Simulation summary

Calculations on wurtzite zinc monosulfide in P6₃mc (wavelength: 355, thickness: 2000, diameter: 50, bias: 3, gap: HSE06, bands: semilocal, hole mobility: 280) with a photodiode's simulation (drift-diffusion from r2SCAN and HSE06, with an input set by hand) (remark: with an input set by hand) yield a quantum efficiency at a wavelength of 355 nm of 0.00 % and a bandwidth-efficiency product of 0.00 GHz.